orthorhombic CaIn2O4 (space group Cmcm) by r2SCAN => In 5s orbital occupancy per atom 0.6, centroid of the occupied In 5s PDOS (E_VBM = 0) -4.52 eV, In 5p orbital occupancy per atom 0.7, centroid of the occupied In 5p PDOS (E_VBM = 0) -2.78 eV, O 2p orbital occupancy per atom 5.1, centroid of the occupied O 2p PDOS (E_VBM = 0) -1.67 eV
Cr4Ga2CN (space group P-3m1) by r2SCAN => Cr 3d orbital occupancy per atom 4.9, centre of gravity of the occupied Cr 3d states with respect to the Fermi energy -2.62 eV, Ga 4s orbital occupancy per atom 1.1, centre of gravity of the occupied Ga 4s states with respect to the Fermi energy -6.80 eV, Ga 4p orbital occupancy per atom 2.2, centre of gravity of the occupied Ga 4p states with respect to the Fermi energy -3.75 eV
monoclinic Al2S3 (space group C2/m) by r2SCAN => Al 3p orbital occupancy per atom 1.7, S 3p orbital occupancy per atom 4.7, centroid of the occupied S 3p PDOS (E_VBM = 0) -2.51 eV
tetragonal CuN3 (space group I4_1/amd) by r2SCAN+rVV10 => Cu 3d orbital occupancy per atom 9.7, centroid of the occupied Cu 3d PDOS (E_VBM = 0) -1.83 eV, N 2p orbital occupancy per atom 3.3, centroid of the occupied N 2p PDOS (E_VBM = 0) -7.03 eV
rhombohedral Na3Tl3SnO8 (space group R-3m) by r2SCAN => Sn 5p orbital occupancy per atom 0.9, centroid of the occupied Sn 5p PDOS (E_VBM = 0) -2.99 eV, O 2p orbital occupancy per atom 5.0, centroid of the occupied O 2p PDOS (E_VBM = 0) -1.69 eV
HgPu2F7 (space group P-1) by r2SCAN+U => Hg 5d orbital occupancy per atom 10, centre of gravity of the occupied Hg 5d states with respect to the Fermi energy -4.23 eV, Pu 6d orbital occupancy per atom 1.0, centre of gravity of the occupied Pu 6d states with respect to the Fermi energy -5.85 eV, Pu 5f orbital occupancy per atom 4.8, centre of gravity of the occupied Pu 5f states with respect to the Fermi energy -2.14 eV
tetragonal MgAu7Al2 (space group I4/mmm) by r2SCAN => Au 5d orbital occupancy per atom 9.7, centre of gravity of the occupied Au 5d states with respect to the Fermi energy -4.97 eV, Al 3p orbital occupancy per atom 2.5, centre of gravity of the occupied Al 3p states with respect to the Fermi energy -4.21 eV
orthorhombic Ba2As2S5 (space group Pca2_1) by r2SCAN+rVV10 => Ba 5p orbital occupancy per atom 6.0, centroid of the occupied Ba 5p PDOS (E_VBM = 0) -12.33 eV, As 4s orbital occupancy per atom 1.7, centroid of the occupied As 4s PDOS (E_VBM = 0) -10.68 eV, As 4p orbital occupancy per atom 2.8, S 3p orbital occupancy per atom 4.8